According to DFT (r2SCAN), an O atom (bonded to 4 Zn; 3.04 Å from the defect) at interstitial H (charge -1; as H on metal; nearest metals Zn at 1.7 Å, In at 1.9 Å, Zn at 2.7 Å, Zn at 2.8 Å and Zn at 3.0 Å) in amorphous InZnO_x (In/Zn = 1/5) (remark: not checked against measurements; a learned potential made the glass; usually not the lowest form at this charge; includes a lasting rearrangement of the glass; without the cell's charged background, about 0.2 eV higher per unit of positive charge; with the core hole its sign may differ) has an initial-state O 1s binding-energy shift (relative to its element's mean in the defect-free film) of 0.12 eV and an initial-state O 1s binding-energy shift (relative to the same atom without the defect) of 0.13 eV.
At the DFT (r2SCAN) level, an O atom (bonded to 1 In and 2 Ga; 2.78 Å from the defect) at an O vacancy holding two H (charge +2; as one H on metal and a hydroxyl; the missing O was bonded to 1 In, 1 Ga and 2 Zn; nearest metals Zn at 1.9 Å, Zn at 2.0 Å, Ga at 2.2 Å, In at 2.4 Å and Ga at 3.5 Å) in amorphous In-Ga-Zn-O (In:Ga:Zn = 1:4:1) (remark: not checked against measurements; a learned potential made the glass; the structure isn't a minimum in HSE06; without the cell's charged background, about 0.2 eV higher per unit of positive charge; with the core hole its sign may differ) shows an initial-state O 1s binding-energy shift (relative to its element's mean in the defect-free film) of 0.58 eV and an initial-state O 1s binding-energy shift (relative to the same atom without the defect) of 0.00 eV.
According to DFT (r2SCAN), an O atom (bonded to 3 Ga; 3.38 Å from the defect) at an O vacancy (charge 0; the missing O was bonded to 4 Ga; nearest metals Ga at 1.5 Å, Ga at 2.0 Å, Ga at 2.3 Å, Ga at 2.4 Å and Ga at 3.3 Å) in amorphous InGaO_x (In/Ga = 1/5) (remark: not checked against measurements; a learned potential made the glass; with the core hole its sign may differ) has an initial-state O 1s binding-energy shift (relative to its element's mean in the defect-free film) of 0.19 eV and an initial-state O 1s binding-energy shift (relative to the same atom without the defect) of -0.36 eV.
At the DFT (r2SCAN) level, an O atom (bonded to 1 In, 1 Ga and 2 Zn; 2.67 Å from the defect) at interstitial H (charge -1; as H on metal; nearest metals In at 1.8 Å, Zn at 2.0 Å, Ga at 2.7 Å, In at 2.8 Å and Zn at 2.9 Å) in amorphous In-Ga-Zn-O (In:Ga:Zn = 3:1:2) (remark: not checked against measurements; a learned potential made the glass; usually not the lowest form at this charge; includes a lasting rearrangement of the glass; without the cell's charged background, about 0.2 eV higher per unit of positive charge; with the core hole its sign may differ) shows an initial-state O 1s binding-energy shift (relative to its element's mean in the defect-free film) of 0.25 eV and an initial-state O 1s binding-energy shift (relative to the same atom without the defect) of 0.03 eV.
According to DFT (r2SCAN), an O atom (bonded to 3 In and 1 Ga; to 2 In and 1 Ga without the defect; 2.85 Å from the defect) at an O vacancy holding two H (charge +2; as one H on metal and a hydroxyl; the missing O was bonded to 3 In and 1 Ga; nearest metals In at 2.0 Å, In at 2.2 Å, Ga at 2.4 Å, In at 2.8 Å and In at 3.8 Å) in amorphous InGaO_x (In/Ga = 1/1) (remark: not checked against measurements; a learned potential made the glass; without the cell's charged background, about 0.2 eV higher per unit of positive charge; with the core hole its sign may differ) has an initial-state O 1s binding-energy shift (relative to its element's mean in the defect-free film) of 0.35 eV and an initial-state O 1s binding-energy shift (relative to the same atom without the defect) of 0.14 eV.
At the DFT (r2SCAN) level, an O atom (bonded to 3 Ga; 2.56 Å from the defect) (the lower in shift of 2 such) at an O vacancy holding one H (charge +1; as H on metal; the missing O was bonded to 3 Ga; nearest metals Ga at 1.7 Å, Ga at 2.1 Å, Ga at 2.3 Å, Ga at 3.3 Å and Ga at 3.3 Å) in amorphous Ga$_2$O$_3$ (a-Ga$_2$O$_3$) (remark: not checked against measurements; a learned potential made the glass; without the cell's charged background, about 0.2 eV higher per unit of positive charge; with the core hole its sign may differ) shows an initial-state O 1s binding-energy shift (relative to its element's mean in the defect-free film) of -0.19 eV and an initial-state O 1s binding-energy shift (relative to the same atom without the defect) of -0.04 eV.
According to DFT (r2SCAN), an O atom (bonded to 4 In; 3.09 Å from the defect) at an O vacancy (charge 0; the missing O was bonded to 1 In and 2 Zn; nearest metals Zn at 1.6 Å, Zn at 1.6 Å, In at 1.8 Å, In at 3.1 Å and In at 3.6 Å) in amorphous InZnO_x (In/Zn = 5/1) (remark: not checked against measurements; a learned potential made the glass; with the core hole its sign may differ) has an initial-state O 1s binding-energy shift (relative to its element's mean in the defect-free film) of -0.13 eV and an initial-state O 1s binding-energy shift (relative to the same atom without the defect) of 0.01 eV.
According to DFT (r2SCAN), an O atom (neighbours Zn at 1.90 Å (which has 4 O), In at 2.08 Å (5 O), In at 2.10 Å (6 O)) in amorphous In-Ga-Zn oxide (In:Ga:Zn = 3:2:1) (defect-free, quenched sample 6) (remark: not checked against measurements; a learned potential made the glass) has an initial-state O 1s binding-energy shift (relative to its element's mean in the defect-free film) of -0.81 eV.
According to DFT (r2SCAN), an O atom (bonded to 2 In and 2 Ga; 3.91 Å from the defect) at an O vacancy (charge +2; the missing O was bonded to 4 In; nearest metals In at 2.3 Å, In at 2.3 Å, In at 2.5 Å, In at 2.7 Å and Ga at 3.8 Å) in amorphous InGaO_x (In/Ga = 2/1) (remark: not checked against measurements; a learned potential made the glass; without the cell's charged background, about 0.2 eV higher per unit of positive charge; with the core hole its sign may differ) has an initial-state O 1s binding-energy shift (relative to its element's mean in the defect-free film) of 0.12 eV and an initial-state O 1s binding-energy shift (relative to the same atom without the defect) of 0.18 eV.
According to DFT (r2SCAN), an O atom (bonded to 3 In and 1 Zn; 2.71 Å from the defect) at an O vacancy (charge 0; the missing O was bonded to 4 In; nearest metals In at 1.9 Å, In at 2.3 Å, In at 2.6 Å, In at 2.6 Å and In at 2.8 Å) in amorphous In-Ga-Zn oxide (In:Ga:Zn = 3:1:1) (remark: not checked against measurements; a learned potential made the glass; it may ionize in a larger cell; with the core hole its sign may differ) has an initial-state O 1s binding-energy shift (relative to its element's mean in the defect-free film) of 0.38 eV and an initial-state O 1s binding-energy shift (relative to the same atom without the defect) of 0.10 eV.
According to DFT (r2SCAN), an O atom (bonded to 2 Ga and 1 Zn; 3.95 Å from the defect) at interstitial H (charge +1; as a hydroxyl; nearest metals Zn at 2.3 Å, In at 2.6 Å, Ga at 2.8 Å, Zn at 2.9 Å and Ga at 2.9 Å) in amorphous In-Ga-Zn-O (In:Ga:Zn = 1:3:2) (remark: not checked against measurements; a learned potential made the glass; includes a lasting rearrangement of the glass; without the cell's charged background, about 0.2 eV higher per unit of positive charge; with the core hole its sign may differ) has an initial-state O 1s binding-energy shift (relative to its element's mean in the defect-free film) of -0.51 eV and an initial-state O 1s binding-energy shift (relative to the same atom without the defect) of -0.16 eV.
According to DFT (r2SCAN), an O atom (bonded to 3 In; 3.78 Å from the defect) at an O vacancy holding two H (charge +2; as one H on metal and a hydroxyl; the missing O was bonded to 4 In; nearest metals In at 2.0 Å, In at 2.3 Å, In at 2.4 Å, In at 2.9 Å and In at 4.0 Å) in amorphous In2O3 (remark: not checked against measurements; a learned potential made the glass; without the cell's charged background, about 0.2 eV higher per unit of positive charge; with the core hole its sign may differ) has an initial-state O 1s binding-energy shift (relative to its element's mean in the defect-free film) of -0.08 eV and an initial-state O 1s binding-energy shift (relative to the same atom without the defect) of 0.21 eV.
At the DFT (r2SCAN) level, an O atom (bonded to 3 Ga; 3.05 Å from the defect) at an O vacancy with one H 4.0 Å away (charge +1; as H on metal; the missing O was bonded to 3 Ga; the metals nearest to the vacant site are Ga at 1.7 Å, Ga at 2.1 Å, Ga at 2.4 Å, Ga at 3.0 Å and Ga at 3.4 Å) in amorphous Ga-Zn oxide (Ga:Zn = 5:1) (remark: not checked against measurements; a learned potential made the glass; includes a lasting rearrangement of the glass; without the cell's charged background, about 0.2 eV higher per unit of positive charge; with the core hole its sign may differ) shows an initial-state O 1s binding-energy shift (relative to its element's mean in the defect-free film) of 0.70 eV and an initial-state O 1s binding-energy shift (relative to the same atom without the defect) of 0.43 eV.
According to DFT (r2SCAN), an O atom (bonded to 1 Ga and 3 Zn; 3.00 Å from the defect) at an O vacancy holding one H (charge -1; as H on metal; the missing O was bonded to 2 In and 1 Zn; nearest metals In at 1.8 Å, In at 1.9 Å, Zn at 2.2 Å, Ga at 3.3 Å and Zn at 3.5 Å) in InGaZnO$_4$ quenched into the amorphous state at 3 K ps⁻¹ (remark: not checked against measurements; a learned potential made the glass; it may ionize in a larger cell; metals trap two of the electrons, and in HSE06 such forms are almost never as stable as charge +1; without the cell's charged background, about 0.2 eV higher per unit of positive charge; with the core hole its sign may differ) has an initial-state O 1s binding-energy shift (relative to its element's mean in the defect-free film) of 0.22 eV and an initial-state O 1s binding-energy shift (relative to the same atom without the defect) of 0.02 eV.
At the DFT (r2SCAN) level, an O atom (neighbours Ga at 1.99 Å (which has 5 O), Ga at 2.04 Å (5 O), In at 2.13 Å (4 O), In at 2.20 Å (6 O); 2.48 Å from the defect) at interstitial H (charge -1; as H on metal; nearest metals Ga at 1.7 Å, In at 1.9 Å, Ga at 2.8 Å, Ga at 3.0 Å and Ga at 3.0 Å) in amorphous In-Ga-Zn-O (In:Ga:Zn = 2:3:1) (remark: not checked against measurements; a learned potential made the glass; usually not the lowest form at this charge; without the cell's charged background, about 0.2 eV higher per unit of positive charge; with the core hole its sign may differ) shows an initial-state O 1s binding-energy shift (relative to its element's mean in the defect-free film) of -0.04 eV and an initial-state O 1s binding-energy shift (relative to the same atom without the defect) of -0.50 eV.
According to DFT (r2SCAN), an O atom (neighbours Zn at 1.84 Å (which has 3 O), Zn at 1.98 Å (4 O), Zn at 2.00 Å (4 O), Zn at 2.02 Å (4 O); 3.3 Å from the defect) at an O vacancy (charge +2; the missing O was bonded to 4 Zn; nearest metals Zn at 2.4 Å, Zn at 2.5 Å, Zn at 2.7 Å, Zn at 2.8 Å and Zn at 3.2 Å) in amorphous GaZnO_x (Ga/Zn = 1/2) (remark: not checked against measurements; a learned potential made the glass; without the cell's charged background, about 0.2 eV higher per unit of positive charge; with the core hole its sign may differ) has an initial-state O 1s binding-energy shift (relative to its element's mean in the defect-free film) of 0.64 eV and an initial-state O 1s binding-energy shift (relative to the same atom without the defect) of 0.41 eV.
According to DFT (r2SCAN), an O atom (bonded to 4 Zn; 2.81 Å from the defect) at an O vacancy (charge 0; the missing O was bonded to 3 In and 2 Zn; nearest metals Zn at 1.6 Å, In at 1.9 Å, In at 2.4 Å, Zn at 2.4 Å and In at 2.7 Å) in amorphous In-Zn oxide (In:Zn = 1:2) (remark: not checked against measurements; a learned potential made the glass; includes a lasting rearrangement of the glass; with the core hole its sign may differ) has an initial-state O 1s binding-energy shift (relative to its element's mean in the defect-free film) of 0.21 eV and an initial-state O 1s binding-energy shift (relative to the same atom without the defect) of 0.03 eV.
According to DFT (r2SCAN), an O atom (bonded to 3 In and 1 Ga; 3.07 Å from the defect) at interstitial H (charge -1; as H on metal; nearest metals In at 1.8 Å, Zn at 2.7 Å, In at 2.9 Å, In at 3.3 Å and Ga at 3.3 Å) in amorphous In-Ga-Zn-O (In:Ga:Zn = 10:1:1) (remark: not checked against measurements; a learned potential made the glass; the structure isn't a minimum in HSE06; usually not the lowest form at this charge; without the cell's charged background, about 0.2 eV higher per unit of positive charge; with the core hole its sign may differ) has an initial-state O 1s binding-energy shift (relative to its element's mean in the defect-free film) of 0.08 eV and an initial-state O 1s binding-energy shift (relative to the same atom without the defect) of 0.02 eV.
At the DFT (r2SCAN) level, an O atom (bonded to 1 In and 3 Zn; 3.30 Å from the defect) at an O vacancy (charge +2; the missing O was bonded to 1 In and 3 Zn; nearest metals Zn at 2.4 Å, In at 2.4 Å, Zn at 2.5 Å, Zn at 2.7 Å and Zn at 2.9 Å) in amorphous InZnO_x (In/Zn = 1/3) (remark: not checked against measurements; a learned potential made the glass; without the cell's charged background, about 0.2 eV higher per unit of positive charge; with the core hole its sign may differ) shows an initial-state O 1s binding-energy shift (relative to its element's mean in the defect-free film) of -0.11 eV and an initial-state O 1s binding-energy shift (relative to the same atom without the defect) of -0.06 eV.
According to DFT (r2SCAN), an O atom (bonded to 3 In and 1 Zn; 2.47 Å from the defect) at an O vacancy holding one H (charge +1; as H on metal; the missing O was bonded to 3 In and 1 Zn; nearest metals Zn at 1.9 Å, In at 2.1 Å, In at 2.2 Å, In at 2.8 Å and Zn at 3.0 Å) in amorphous In-Ga-Zn-O (In:Ga:Zn = 5:1:3) (remark: not checked against measurements; a learned potential made the glass; without the cell's charged background, about 0.2 eV higher per unit of positive charge; with the core hole its sign may differ) has an initial-state O 1s binding-energy shift (relative to its element's mean in the defect-free film) of -0.10 eV and an initial-state O 1s binding-energy shift (relative to the same atom without the defect) of 0.18 eV.
At the DFT (r2SCAN) level, an O atom (bonded to 1 Ga and 2 Zn; 3.80 Å from the defect) at interstitial H (charge +1; as a hydroxyl; nearest metals In at 2.7 Å, In at 2.8 Å, Zn at 2.9 Å, Zn at 2.9 Å and Ga at 3.1 Å) in amorphous In-Ga-Zn-O (In:Ga:Zn = 1:1:2) (remark: not checked against measurements; a learned potential made the glass; without the cell's charged background, about 0.2 eV higher per unit of positive charge; with the core hole its sign may differ) shows an initial-state O 1s binding-energy shift (relative to its element's mean in the defect-free film) of 0.44 eV and an initial-state O 1s binding-energy shift (relative to the same atom without the defect) of -0.03 eV.
According to DFT (r2SCAN), an O atom (bonded to 4 In; to 3 In without the defect; 3.91 Å from the defect) at an O vacancy (charge +2; the missing O was bonded to 3 In and 1 Ga; nearest metals Ga at 2.3 Å, In at 2.6 Å, In at 2.6 Å, In at 2.6 Å and Zn at 2.7 Å) in amorphous In-Ga-Zn-O (In:Ga:Zn = 4:1:1) (remark: not checked against measurements; a learned potential made the glass; without the cell's charged background, about 0.2 eV higher per unit of positive charge; with the core hole its sign may differ) has an initial-state O 1s binding-energy shift (relative to its element's mean in the defect-free film) of 0.19 eV and an initial-state O 1s binding-energy shift (relative to the same atom without the defect) of 0.00 eV.
According to DFT (r2SCAN), an O atom (bonded to 1 Ga and 2 Zn; 2.10 Å from the defect) at interstitial H (charge -1; as a hydroxyl; nearest metals Zn at 2.3 Å, Zn at 2.5 Å, Zn at 2.8 Å, Zn at 3.0 Å and Zn at 3.4 Å) in amorphous GaZnO_x (Ga/Zn = 1/5) (remark: not checked against measurements; a learned potential made the glass; metals trap two of the electrons, and in HSE06 such forms are almost never as stable as charge +1; includes a lasting rearrangement of the glass; without the cell's charged background, about 0.2 eV higher per unit of positive charge; with the core hole its sign may differ) has an initial-state O 1s binding-energy shift (relative to its element's mean in the defect-free film) of -0.39 eV and an initial-state O 1s binding-energy shift (relative to the same atom without the defect) of 0.02 eV.
At the DFT (r2SCAN) level, an O atom (bonded to 1 Ga and 2 Zn; 3.22 Å from the defect) at interstitial H (charge +1; as a hydroxyl; nearest metals Ga at 2.5 Å, Zn at 2.6 Å, In at 3.0 Å, Zn at 3.0 Å and Zn at 3.1 Å) in amorphous In-Ga-Zn-O (In:Ga:Zn = 1:3:6) (remark: not checked against measurements; a learned potential made the glass; without the cell's charged background, about 0.2 eV higher per unit of positive charge; with the core hole its sign may differ) shows an initial-state O 1s binding-energy shift (relative to its element's mean in the defect-free film) of 0.16 eV and an initial-state O 1s binding-energy shift (relative to the same atom without the defect) of 0.11 eV.